transition-state theory on RPBE with r²SCAN+rVV10's prefactor run on one adsorbed Al atom on a (110)-oriented Mo substrate compressed by 3% along both in-plane directions (remark: not checked against measurements) finished: adatom hop rate per path along the easy diffusion direction at 25 °C = 200000 s⁻¹, adatom hop rate per path along the easy diffusion direction at 100 °C = 6e+06 s⁻¹, adatom hop rate per path along the easy diffusion direction at 250 °C = 2.9e+08 s⁻¹, adatom hop rate per path along the easy diffusion direction at 400 °C = 2.5e+09 s⁻¹
transition-state theory on rev-vdW-DF2 with r²SCAN+rVV10's prefactor run on single silicon atom on the ruthenium (0001) surface covered by a full monolayer of hydrogen at fcc hollow sites (remark: the same calculation in r2SCAN+rVV10 missed its lab check on barriers) finished: adatom hop rate per path along the easy diffusion direction at 25 °C = 12 s⁻¹, adatom hop rate per path along the easy diffusion direction at 100 °C = 2900 s⁻¹, adatom hop rate per path along the easy diffusion direction at 250 °C = 1.5e+06 s⁻¹, adatom hop rate per path along the easy diffusion direction at 400 °C = 4.8e+07 s⁻¹
transition-state theory on HSE06//r²SCAN+rVV10 with r²SCAN+rVV10's prefactor run on a single Mg adatom on Si(111), with one Cl on each top Si atom (remark: the same calculation in r2SCAN+rVV10 missed its lab check on barriers; the adatom is metastable, as it's lower once it enters or rearranges the surface; the program warned about an electronic state) finished: adatom hop rate per path along the easy diffusion direction at 25 °C = 6.9e+06 s⁻¹, adatom hop rate per path along the easy diffusion direction at 100 °C = 1.1e+08 s⁻¹, adatom hop rate per path along the easy diffusion direction at 250 °C = 2.4e+09 s⁻¹, adatom hop rate per path along the easy diffusion direction at 400 °C = 1.4e+10 s⁻¹
transition-state theory on r²SCAN+rVV10 run on isolated Sn adatom on Re(0001) (remark: this method missed its lab check on barriers) finished: adatom hop rate per path along the easy diffusion direction at 25 °C = 7.6e+09 s⁻¹, adatom hop rate per path along the easy diffusion direction at 100 °C = 2.2e+10 s⁻¹, adatom hop rate per path along the easy diffusion direction at 250 °C = 7.6e+10 s⁻¹
transition-state theory on RPBE with r²SCAN+rVV10's prefactor run on adsorbed Fe monomer on clean NiSi(010) (Miller indices referred to the Pnma cell with shortest edge b) (remark: the same calculation in r2SCAN+rVV10 missed its lab check on barriers; probably depends on the cell's size; functionals disagree on its spin; the thin slab distorts; the surface is metastable, as it has a lower form) finished: adatom hop rate per path along the easy diffusion direction at 25 °C = 1.2e-05 s⁻¹, adatom hop rate per path along the easy diffusion direction at 100 °C = 0.043 s⁻¹, adatom hop rate per path along the easy diffusion direction at 250 °C = 490 s⁻¹, adatom hop rate per path along the easy diffusion direction at 400 °C = 87000 s⁻¹
transition-state theory on RPBE with r²SCAN+rVV10's prefactor run on single Nb adatom on bare CoSi2(111), ending in a Si-Co-Si trilayer (remark: the same calculation in r2SCAN+rVV10 missed its lab check on barriers) finished: adatom hop rate per path along the easy diffusion direction at 25 °C = 1.3e-24 s⁻¹, adatom hop rate per path along the easy diffusion direction at 100 °C = 3e-17 s⁻¹, adatom hop rate per path along the easy diffusion direction at 250 °C = 7.8e-09 s⁻¹, adatom hop rate per path along the easy diffusion direction at 400 °C = 0.00036 s⁻¹
transition-state theory on RPBE with r²SCAN+rVV10's prefactor run on single Co adatom on 3% biaxially tensile-strained Ir(111) (remark: not checked against measurements) finished: adatom hop rate per path along the easy diffusion direction at 25 °C = 1.6e+07 s⁻¹, adatom hop rate per path along the easy diffusion direction at 100 °C = 1.8e+08 s⁻¹, adatom hop rate per path along the easy diffusion direction at 250 °C = 3e+09 s⁻¹, adatom hop rate per path along the easy diffusion direction at 400 °C = 1.4e+10 s⁻¹
transition-state theory on RPBE with r²SCAN+rVV10's prefactor run on lone Au ad-atom directly on TaC(100), with no layer in between (remark: the same calculation in r2SCAN+rVV10 missed its lab check on barriers; only a scale, as the barrier is under 3 kT) finished: adatom hop rate per path along the easy diffusion direction at 100 °C = 8.2e+10 s⁻¹, adatom hop rate per path along the easy diffusion direction at 250 °C = 1.8e+11 s⁻¹, adatom hop rate per path along the easy diffusion direction at 400 °C = 2.7e+11 s⁻¹